PBEsol run on Zr5CrN6 (space group C2/m) (remark: not the ground state) finished: mean atomic volume = 11.3 Å3/atom
HSE06 run on In7P3As3Sb (space group Imm2), [100], [001] shear strain component = +1.12% finished: computed direct gap Eg,dir = 0.512 eV